interstitial H atom in the vicinity of the a-Al<sub>2</sub>O<sub>3</sub>/a-SiO<sub>2</sub> interface, amorphous SiO<sub>2</sub> layer, 0.7 Å away from interface 1, bonded to 1 oxygen when the charge is +1 and to 2 aluminum when it is -1 / TASK (remark: one site in one model; a metastable level in HSE06; the same calculation in HSE06 missed its lab check) / transition level above valence band of amorphous Al2O3 (+1/0) 4.53 eV